We ran DFT (r2SCAN) on the (001) facet of Ca₅Pt₂ (space group C2/c) (3.7 Å thick) and found that its electron work function is 2.75 eV.
When the (110) facet of IrNiCu₂ (space group P4mm) (3.7 Å thick) is calculated with hybrid DFT (HSE06) (remark: doubtful: it includes the strain energy of another functional's geometry), the surface energy σ is 1.71 J/m2.
When BaMgLa₂O₅ (space group Immm) is calculated with hybrid DFT (HSE06), the calculated largest gap near E_F is 4.049 eV and the calculated gap between the highest occupied and lowest unoccupied levels is 4.049 eV.
We ran r2SCAN+rVV10 on In6NP3As2 (space group Pm) and found that its calculated gap between the highest occupied and lowest unoccupied levels is 0.000 eV.
When the (101̄0) facet of BaCoO₂ (space group P3₁21) (11.5 Å thick) is calculated with DFT (r2SCAN) (remark: doubtful: the cell isn't fully relaxed), the ionisation energy is 2.90 eV.
When the (112̄0) facet of MgCdTe₂ (space group R3m) (11.4 Å thick) is calculated with DFT (LDA) (remark: doubtful: it includes the strain energy of another functional's geometry), the surface energy σ is 0.41 J/m2.
When Pt_In in wolframite InTaO₄ (x_Pt = 25%) is calculated with DFT (r2SCAN), the total spin moment per cell is 1 μ_B and the highest spin magnetic moment among all atomic sites is 0.575 μ_B.
We ran DFT (PBEsol) on the (010) facet of Pb₄SSeTe₂ (space group Cm) (6.6 Å thick) and found that its surface energy σ is 0.47 J/m2.